When MgHg4SSe4 (R3m) is calculated with hybrid DFT (HSE06), the computed minimum direct band gap is 0.302 eV and the directional harmonic mean hole mass ⟨1/m_h*⟩⁻¹ is 0.093 m₀.
We ran GAM on BaLa (No. 187) (on the lattice of BaSr) and found that its density of states within about 0.2 eV of the Fermi energy is 6.976 states/eV per atom and its mean Fermi velocity ⟨v_F⟩ is 0.610 10⁵ m/s.
When K2Na2Cu4TeSe3 (Cm) is calculated with DFT-PBEsol, the Voigt–Reuss–Hill shear modulus is 22.66 GPa, the E_VRH is 57.06 GPa, the ω_max(Γ) of the simulation cell is 237.9 1/cm, the ΔE_mix vs. P-3m1 KNaCu2Te2 and P-3m1 KNaCu2Se2 is 10.67 meV/atom, the VRH Poisson's ratio is 0.259 and the longitudinal sound speed in the polycrystalline material is 3.913 km/s.
We ran DFT (r2SCAN) on Na3TaSeS3 (No. 8) and found that its ΔH_f is -1.3 eV per atom.
When Ga5As4Sb (No. 8) is calculated with GFN1-xTB (tight binding), the Debye characteristic temperature from elastic data is 264.5 K.
When NaCaLuH6 (No. 174) (-1.5% biaxial strain in the (0001) plane) is calculated with r2SCANh, the computed VBM–CBM gap is 4.2 eV.
We ran hybrid DFT (HSE06) on Ba2CN2I2 (No. 12) and found that its computed VBM–CBM gap is 4.7 eV.
When CoPdAgIn (Pmmm) (+3% shear strain between [001] and [010]) is calculated with DFT (r2SCAN), the mean nearest-neighbour (NN) spacing is 2.784 Å, the shortest Ag–X distance (X in the first shell) is 2.784 Å and the longest Ag bond length in the first coordination shell is 2.920 Å.